Calculated properties

GGA-PBEsol predicts that the (11-20) surface of NiAg2Cu4 (R3m) (6.6 Å film) has a surface energy of 1.47 J/m2.
r²SCAN gives a neutral Cu vacancy in Cu4Hf3Sn4 (I-42m) (33-atom cell) a mean outward shift of the defect site's first shell of neighbours of -0.071 Å and a largest shift of a host atom of 0.179 Å.
MACE-MPA-0+D3(BJ) (machine-learned potential) predicts that a sheet of In4Se3S (Pm) (2 layers) has a cleavage energy of 0.29 J/m2.
HSE06 predicts that the (110) surface plane of Ba1 Hg2 (Imma, #74) (10.8 Å slab) (remark: doubtful: it includes the strain energy of another functional's geometry) has a surface energy of 0.50 J/m2.
SCAN+rVV10 predicts that 9R-barium metasilicate has an energy of formation of -3.13 eV/atom. Measurements on BaSiO3 (P212121) find a formation enthalpy of -1623.6 kJ/mol (298 K).
r2SCAN+rVV10 gives Bi2 Ga14 Se7 Te12 (P1, #1) (pair in the close arrangement) (remark: doubtful: it includes the strain energy of another functional's geometry) an interaction energy of the pair (negative for attraction) of -0.405 eV.
SevenNet-l3i5 (machine-learned potential) gives a neutral H interstitial in YAuSi (Pnma) (24-atom cell, from the pure elements) (remark: doubtful: it relaxed to a cell whose proportions differ from the given one's by over 8%) a defect formation energy of -0.07 eV.
SOGGA predicts that a neutral Al-on-Ca antisite in CaScPt2Al (I-4m2) (25-atom cell, from the pure elements) (remark: doubtful: it includes the strain energy of another functional's geometry) has a defect formation energy of 1.64 eV.
r²SCAN gives Rh1 Si1 V6 (Pm-3, #200) a density of states within about 0.4 eV of the Fermi level of 1.061 states/eV per atom.
GGA-PBEsol predicts that a Zr atom occupying a Sc lattice site (ZrSc) (next to 1 Co and 7 Ir) in Co1 Ir2 Sc3 (P-3m1, #164) (16.7% Zr substitution) has a lattice constant a of 4.499 Å, a lattice constant c of 10.98 Å, a mean distance from the doped site to its 8 nearest neighbours of 2.747 Å and a change in volume per atom of 1.877 %.
r2SCAN+D3(BJ) gives a Nb atom occupying a Cd lattice site (NbCd) in chalcopyrite cadmium germanium arsenide (substitution level 1/10) a net spin moment of the cell of 1.074 μB and a largest spin moment on one atom of 0.661 μB.
HSE06 gives the (001) surface of Ca2ScO3 (Immm) (14.8 Å film) a computed band gap of 0.00 eV.